DFT (LDA) gives a neutral Cu interstitial in Co4B6O13 [I-43m] (46-atom cell, from the pure elements) (remark: not the ground state; doubtful: it includes the strain energy of another functional's geometry) a formation energy of 1.34 eV.

DFT-r2SCAN gives a neutral H interstitial defect in HgCr2O4 [No. 141] (28-atom cell, from the pure elements) a formation energy of 1.44 eV.

DFT-HSE06 predicts that a neutral H interstitial defect in ordered Sn0.25Ge0.75 [No. 122] (32-atom cell, Ge-rich) (remark: doubtful: it includes the strain energy of another functional's geometry) has a formation energy of 1.64 eV.

PET-OMat-S (machine-learned potential) predicts that a neutral Co vacancy in CoCu2Al4 [R-3m] (28-atom cell, from the pure elements) has a formation energy of 1.39 eV.

HSE06+D3(BJ) gives a neutral S vacancy (site 3 of 4) in ZrSn4S4Se6 [P3m1] (45-atom cell, from the pure elements) (remark: doubtful: it includes the strain energy of another functional's geometry) a formation energy of 1.79 eV.

LAK predicts that a neutral Cu vacancy (site 1 of 3) in ZrCu7Al5 [C2] (26-atom cell, from the pure elements) (remark: doubtful: it includes the strain energy of another functional's geometry) has a formation energy of 1.48 eV.

DFT-r2SCAN gives a neutral Se vacancy in In4HgSeTe2 [P2/m] (32-atom cell, from the pure elements) a formation energy of 1.56 eV.

DFT-r2SCAN gives a neutral vacant O site (1-fold site) in SiBi3O7 [No. 173] (44-atom cell, from the pure elements) a formation energy of 1.88 eV.